[HISS] Al₂SiO₅/GaN(0001) interface with a nearby oxygen vacancy, a-Al₂SiO₅/GaN(0001) Ga-face, interface 1, 2.6 Å into the a-Al₂SiO₅, site bonded to 2 Si (remark: one site in one model; a metastable level in HSE06; a nearby site is lower; a lower state of another sort isn't counted; not converged with the cell's size; the same calculation in HSE06 missed its lab check): transition level above valence band of GaN (+1/0) = 2.74 eV
[TASK] C on Ga's site with added H near the interface of Al2O3 on GaN(0001), 3.3 Å deep in GaN, interface 1, Ga-face (0001) GaN/Al₂O₃ (remark: one site in one model; one charge is only metastable; the passivant doesn't stay bonded at the defect; includes a wider rearrangement of the stack; involves a charge at which the stack's own anions bond to each other; the same calculation in HSE06 missed its lab check): transition level above valence band of GaN (+5/+4) = -0.98 eV
[DFT (r2SCAN)] Ga substituting for Si near the Si₃N₄/GaN interfaces on both polar faces, 5.0 Å into the amorphous Si3N4 from interface 2, the N face, (000-1), of GaN against Si3N4, at a site bonded to 4 N (remark: one site in one model; the same calculation in HSE06 missed its lab check): transition level above valence band of GaN (0/-1) = 1.64 eV
[TASK] interstitial hydrogen close to the interface between HfO₂ and GaN(0001), a-HfO₂ on Ga-face GaN(0001), interface 1, 3.9 Å into the a-HfO₂, 1 O neighbours for q = +1, 3 Hf for q = -1 (remark: one site in one model; one charge is only metastable; includes a wider rearrangement of the stack; its depth differs with its charge; the same calculation in HSE06 missed its lab check): transition level above valence band of GaN (+1/-1) = 3.27 eV
[TASK] interstitial O near the interface of SiO2 on GaN(1-100), 0.5 Å into the amorphous SiO2 from interface 1, bonded to 2 Si at charge 0, bonded to 2 Si at charge -2 (remark: one site in one model; the defect moves or rebonds away from this site; not converged with the cell's size; the same calculation in HSE06 missed its lab check): transition level above valence band of GaN (0/-2) = 2.30 eV